Q: What does HSE06 give for Li2Ta2SeTe3 (space group P3m1) (at 1 GPa)?
A: The calculated band gap is 0.92 eV.